First-principles data

Q: What does r2SCAN ΔSCF on r2SCAN+rVV10 geometries give for a C atom (in C8H20HfN2; bonded to 2 H, N and C; one of 4 alike) of the adsorbed product of the step O-H* + O-Hf(NEt2)3* → (O)2Hf(NEt2)2* + HNEt2 (earlier: Hf(NEt2)4 binds at O-H and loses NEt2 as HNEt2) on hydroxylated m-HfO2(-111) slab with 2.3 singly coordinated and 2.3 bridge-bonded OH groups per nm² of surface (0.76 nm⁻² coverage) (remark: not checked against measurements; the product may have lower forms)?
A: The core-level C 1s binding-energy shift (relative to C bonded to 2 H, N and C in gaseous Hf(NEt2)4, a mean over 8 such atoms) is -0.56 eV, the initial-state part of the C 1s shift (relative to C bonded to 2 H, N and C in gaseous Hf(NEt2)4, a mean over 8 such atoms) is 0.33 eV and the final-state (screening) part of the C 1s shift (relative to C bonded to 2 H, N and C in gaseous Hf(NEt2)4, a mean over 8 such atoms) is -0.89 eV.

Q: What does r2SCAN ΔSCF on r2SCAN+rVV10 geometries give for a C atom (in C5H4N; bonded to H and 2 C; one of 3 alike) of reacted pyridine (split into C5H4N (on Ir and O) and H (on Ir)) on (2×2) phase of fcc-site O on Ir(111) at 1/4 ML coverage (0.98 nm⁻² coverage) (remark: not checked against measurements; other products may be lower)?
A: The core-level C 1s binding-energy shift (relative to C bonded to H and 2 C in gaseous pyridine, a mean over 3 such atoms, after adding the adsorbate-free surface's work function) is -1.21 eV, the initial-state part of the C 1s shift (relative to C bonded to H and 2 C in gaseous pyridine, a mean over 3 such atoms, after adding the adsorbate-free surface's work function) is 0.97 eV and the final-state (screening) part of the C 1s shift (relative to C bonded to H and 2 C in gaseous pyridine, a mean over 3 such atoms, after adding the adsorbate-free surface's work function) is -2.18 eV.

Q: What does all-electron r2SCAN ΔSCF on r2SCAN+rVV10 geometries give for a C atom (bonded to 3 H and C; one of 3 alike) of gaseous tert-butanethiol (tBuSH) (free molecule)?
A: The core-level C 1s binding-energy shift (relative to C bonded to 4 H in gaseous CH4) is -0.25 eV.

Task: estimate the PBEsol ΔSCF on r2SCAN+rVV10 geometries result for a C atom (in a molecule with no bond to the surface; bonded to 2 H and 2 C; one of 2 alike) of intact adsorbed BuSH on α-cristobalite SiO2(101) with 4.9 Q³ silanols/nm² (0.61 nm⁻² coverage) (remark: not checked against measurements).
Answer: core-level C 1s binding-energy shift (relative to C bonded to 2 H and 2 C in gaseous BuSH, the lower in binding energy of 2 such) -0.47 eV

Task: estimate the RPBE ΔSCF on r2SCAN+rVV10 geometries result for a C atom (in C2H6Al; bonded to 3 H and Al, and to W of the surface) of the adsorbed product of the step AlHMe2 → AlMe2* + H* on bare W(110) (coverage 0.88 per nm²) (remark: not checked against measurements; the product may have lower forms).
Answer: core-level C 1s binding-energy shift (relative to C bonded to 3 H and Al in gaseous AlHMe2, after adding the adsorbate-free surface's work function) -1.52 eV

Task: estimate the HSE06 ΔSCF on r2SCAN+rVV10 geometries result for a C atom (in C2H5; bonded to 3 H and C) of reacted ZnEt2 (split into C2H5Zn (on N) and C2H5 (on Si)) on pristine (10-10) facet of β-phase Si3N4 (0.76 nm⁻² coverage) (remark: not checked against measurements; other products may be lower).
Answer: core-level C 1s binding-energy shift (relative to C bonded to 3 H and C in gaseous ZnEt2) 0.08 eV

Task: estimate the HSE06 ΔSCF on r2SCAN+rVV10 geometries result for a C atom (in C6H17HfN2O; bonded to 2 H, N and C; one of 2 alike) of the adsorbed product of the step O-Hf(NEtMe)3* + H2O → O-Hf(NEtMe)2(OH)* + HNEtMe (earlier: Hf(NEtMe)4 binds at O-H and loses NEtMe as HNEtMe) on surface-hydroxylated m-ZrO2(-111) (4.5 OH_br/nm²) (0.75 nm⁻² coverage) (remark: not checked against measurements; the product may have lower forms).
Answer: core-level C 1s binding-energy shift (relative to C bonded to 2 H, N and C in gaseous Hf(NEtMe)4) -0.49 eV

Task: estimate the r2SCAN ΔSCF on r2SCAN+rVV10 geometries result for a C atom (bonded to H, N and C; C-N 1.35 Å, C-C 1.37 Å) of intact adsorbed pyridine on F/AlN(0001) at θ = 0.75 F per surface Al (1.00 nm⁻² coverage) (remark: not checked against measurements; the slab has an unscreened polarization field; a bond of the surface opens).
Answer: core-level C 1s binding-energy shift (relative to C bonded to H, N and C in gaseous pyridine) 0.52 eV, initial-state part of the C 1s shift (relative to C bonded to H, N and C in gaseous pyridine) 1.95 eV and final-state (screening) part of the C 1s shift (relative to C bonded to H, N and C in gaseous pyridine) -1.43 eV

Q: What does HSE06 ΔSCF on r2SCAN geometries give for Be on Si's site next to P on Si's site in 4H-SiC (space group P63mc) (4H polytype, charge -1, on the Si site with 4 C at 1.88 to 1.89 Å and the Si site with 4 C at 1.89 to 1.90 Å, atom: C with 1 P at 1.76 Å, 2 Si at 1.87 Å and 1 Be at 1.97 Å, 1.8 Å from the defect) (remark: such values missed their lab check)?
A: The core-level C 1s binding-energy shift (relative to the same site in the perfect crystal) is -0.53 eV and the core-level C 1s binding-energy shift (relative to the mean over C's sites in the perfect crystal) is -0.55 eV.

Q: What does RPBE ΔSCF on r2SCAN+rVV10 geometries give for a C atom (bonded to 3 H and B, and to Ti of the surface; one of 2 alike) of intact adsorbed BMe3 on bare C54-phase TiSi2(001) (0.64 nm⁻² coverage) (remark: not checked against measurements; the thin slab distorts; the surface is metastable, as it has a lower form; a bond of the surface opens)?
A: The core-level C 1s binding-energy shift (relative to C bonded to 3 H and B in gaseous BMe3, after adding the adsorbate-free surface's work function) is -1.92 eV.

Task: estimate the RPBE ΔSCF on r2SCAN+rVV10 geometries result for a C atom (bonded to 3 H and C) of intact adsorbed Si(nPr)(OMe)3 on (0001) face of ruthenium with 25% of its hcp hollows filled by oxygen in a 2×2 superstructure (0.57 nm⁻² coverage) (remark: not checked against measurements).
Answer: core-level C 1s binding-energy shift (relative to C bonded to 3 H and C in gaseous Si(nPr)(OMe)3, after adding the adsorbate-free surface's work function) -0.76 eV

Q: What does r2SCAN ΔSCF on r2SCAN+rVV10 geometries give for a C atom (in CO; bonded to O, and to Al of the surface) of the adsorbed product of the step CCTBA → CO* + C11H10Co2O5* (CCTBA dissociates at its Co-C bond) on bare α-Al2O3(0001) (coverage 0.73 per nm²) (remark: not checked against measurements; the product may have lower forms; less sure, as electrons probably drifted into a level that the hole pulls down; functionals disagree widely)?
A: The core-level C 1s binding-energy shift (relative to C bonded to O and Co in gaseous CCTBA, a mean over 6 such atoms) is 0.14 eV and the final-state (screening) part of the C 1s shift (relative to C bonded to O and Co in gaseous CCTBA, a mean over 6 such atoms) is -0.88 eV.

Task: estimate the PBEsol ΔSCF on r2SCAN+rVV10 geometries result for a C atom (in C2H5Zn; bonded to 3 H and C) of the adsorbed product of the step ZnEt2 → ZnEt* + Et* on clean TiN(100) (0.86 nm⁻² coverage) (remark: not checked against measurements; the product may have lower forms).
Answer: core-level C 1s binding-energy shift (relative to C bonded to 3 H and C in gaseous ZnEt2, after adding the adsorbate-free surface's work function) -2.19 eV

Task: estimate the PBEsol ΔSCF on r2SCAN+rVV10 geometries result for a C atom (in C4H10AlO; bonded to 3 H and Al) of reacted AlMe2(OiPr) (split into C4H10AlClO (with Cl from the slab, with no bond to the surface) and CH3 (on Si)) on Si(111), with one Cl on each top Si atom (coverage 0.87 per nm²) (remark: not checked against measurements; other products may be lower).
Answer: core-level C 1s binding-energy shift (relative to C bonded to 3 H and Al in gaseous AlMe2(OiPr)) -0.70 eV

Q: What does HSE06 ΔSCF on r2SCAN+rVV10 geometries give for a C atom (in CH3; bonded to 3 H, and to Ge of the surface) of reacted InMe3 (split into C2H6In (on Ge) and CH3 (on Ge)) on H-terminated Ge(100)-(2×1) (one H per dimer atom) (0.78 nm⁻² coverage) (remark: not checked against measurements; other products may be lower)?
A: The core-level C 1s binding-energy shift (relative to C bonded to 3 H and In in gaseous InMe3) is -0.28 eV.

Q: What does HSE06 ΔSCF on r2SCAN+rVV10 geometries give for a C atom (in C4H10AlO; bonded to 3 H and Al) of the adsorbed product of the step Si-H* + AlMe2(OiPr) → Si-AlMe(OiPr)* + CH4 on Si0.5Ge0.5(100)-(2×1), with one H on each dimer atom (coverage 0.82 per nm²) (remark: not checked against measurements; one random arrangement of the alloy; the product may have lower forms)?
A: The core-level C 1s binding-energy shift (relative to C bonded to 3 H and Al in gaseous AlMe2(OiPr)) is -1.28 eV.

Task: estimate the RPBE ΔSCF on r2SCAN+rVV10 geometries result for a C atom (in C3H9Si; bonded to 3 H and Si) of reacted SiHMe3 (split into C3H9Si (on Ta) and H (on Ta)) on bare Ta(110) (coverage 0.81 per nm²) (remark: not checked against measurements; other products may be lower).
Answer: core-level C 1s binding-energy shift (relative to C bonded to 3 H and Si in gaseous SiHMe3, after adding the adsorbate-free surface's work function) -1.35 eV

Q: What does PBEsol ΔSCF on r2SCAN geometries give for C on O's site next to La on Hf's site in HfZrO4 (space group Pc) (polar orthorhombic phase, Hf and Zr in alternate (001) planes, charge -1, on the O site with 2 Hf at 2.12 to 2.24 Å and 2 Zr at 2.15 to 2.26 Å, atom: C with 1 O at 1.55 Å, 2 Zr at 2.12 to 2.36 Å, 1 Hf at 2.13 Å and 1 La at 2.47 Å, part of the defect) (remark: such values missed their lab check)?
A: The core-level C 1s binding-energy shift (relative to C on O's site at charge -2) is 2.48 eV.

Q: What does PBEsol ΔSCF on r2SCAN+rVV10 geometries give for a C atom (bonded to 3 F and C; one of 2 alike) of intact adsorbed hexafluoroacetylacetone (enol) on clean GaN(10-10) (1.01 nm⁻² coverage) (remark: not checked against measurements; at best metastable, as a reacted form is lower; less sure, as electrons probably drifted into a level that the hole pulls down)?
A: The core-level C 1s binding-energy shift (relative to C bonded to 3 F and C in gaseous Hhfac, a mean over 2 such atoms) is -2.01 eV.